Simulation summary

[GFN1-xTB (tight binding)] Si7C (space group P-43m, No. 215), P_C defect, 1 in 4: density of states N(E) averaged over approximately EF ± 0.4 eV = 0.146 states/eV per atom
[r2SCAN] WN (space group P3m1): density of states N(E) averaged over approximately EF ± 0.4 eV = 0.632 states/eV per atom
[r2SCAN] SrCaRu2O6 (space group I-42m): density of states N(E) averaged over approximately EF ± 0.4 eV = 0.295 states/eV per atom, spin polarization P close to the Fermi level = -79.40 %, largest local magnetic moment (spin contribution) = 1.442 Bohr magnetons
[r2SCAN+D3(BJ)-ATM] HfZr4 (space group P-6m2, No. 187): density of states N(E) averaged over approximately EF ± 0.4 eV = 0.971 states/eV per atom
[vdW-DF-cx] Ga3NPAs (space group P3m1, No. 156): density of states N(E) averaged over approximately EF ± 0.4 eV = 0.082 states/eV per atom
[r2SCAN] Ti4InC2Sb (space group P-6m2, No. 187), neutral Ti_Sb defect, 32-atom cell: density of states N(E) averaged over approximately EF ± 0.4 eV = 0.539 states/eV per atom
[r2SCAN] HfCoNiSi2 (space group C2/m): density of states N(E) averaged over approximately EF ± 0.4 eV = 0.585 states/eV per atom
[PBEsol] WMoGeSi3 (space group P4mm), neutral Ge-on-Mo antisite, 24-atom cell: density of states N(E) averaged over approximately EF ± 0.4 eV = 0.302 states/eV per atom
[r2SCAN] CoCuInSb (space group Pmn21, No. 31), As_Sb defect, 25% As: density of states N(E) averaged over approximately EF ± 0.4 eV = 0.542 states/eV per atom
[LDA] Ta3Al5 (space group P4/mmm), Si substituting for Al (next to 6 Al and 6 Ta), 1 in 20: density of states N(E) averaged over approximately EF ± 0.4 eV = 0.467 states/eV per atom
[PBEsol] Ag6InSn (space group P4/mmm), Pb substituting for In, 1 in 4 (remark: doubtful: the k-mesh, or the interpolation on it, may be too coarse): density of states N(E) averaged over approximately EF ± 0.4 eV = 0.262 states/eV per atom
[PW91] NbMoCo4 (space group F-43m, No. 216): density of states N(E) averaged over approximately EF ± 0.4 eV = 1.668 states/eV per atom
[PBEsol] tetragonal hafnium dihydride, neutral V_H defect, 24-atom cell: density of states N(E) averaged over approximately EF ± 0.4 eV = 0.204 states/eV per atom
[r2SCAN] Co3Pd (space group Pmm2, No. 25): density of states N(E) averaged over approximately EF ± 0.4 eV = 0.719 states/eV per atom, spin polarization P close to the Fermi level = -66.30 %, largest local magnetic moment (spin contribution) = 2.006 Bohr magnetons
[r2SCAN] L10 CuNi (remark: doubtful): density of states N(E) averaged over approximately EF ± 0.4 eV = 1.062 states/eV per atom
[r2SCAN] CoNiSi2 (space group Pmn21, No. 31): density of states N(E) averaged over approximately EF ± 0.4 eV = 0.313 states/eV per atom
[r2SCAN] TaNbW2S5O3 (space group Cm, No. 8): density of states N(E) averaged over approximately EF ± 0.4 eV = 0.332 states/eV per atom, enthalpy of mixing ΔH_mix from the Cmm2 end members TaNbW2O8 and TaNbW2S8 = 126.8 meV/atom
[r2SCAN+rVV10] TiCd (space group P4/nmm): density of states N(E) averaged over approximately EF ± 0.4 eV = 0.603 states/eV per atom
[SCAN] Ti2BSn (space group P63/mmc, No. 194), neutral V_Ti defect, 32-atom cell: density of states N(E) averaged over approximately EF ± 0.4 eV = 0.485 states/eV per atom
[SCAN] InGaAsN (space group Pmm2): density of states N(E) averaged over approximately EF ± 0.4 eV = 0.231 states/eV per atom
[RPBE] W4Mo3N7 (space group P-6m2, No. 187), Nb_Mo defect (site 2 of 2), 16.7% Nb: density of states N(E) averaged over approximately EF ± 0.4 eV = 0.519 states/eV per atom
[r2SCAN] Nb5C2N3 (space group Cm, No. 8), neutral C_i defect, 30-atom cell: density of states N(E) averaged over approximately EF ± 0.4 eV = 0.261 states/eV per atom
[PBEsol] TaSiC2 (space group P3m1, No. 156), In_Ta defect (site 1 of 4), 1 in 12 (remark: doubtful: the average over energy may be far from the value at the Fermi level itself, and can even change the other way): density of states N(E) averaged over approximately EF ± 0.4 eV = 0.206 states/eV per atom
[r2SCAN+rVV10] TaWSe4 (space group P-6m2, No. 187), Nb_Ta defect, 1 in 4: density of states N(E) averaged over approximately EF ± 0.4 eV = 0.344 states/eV per atom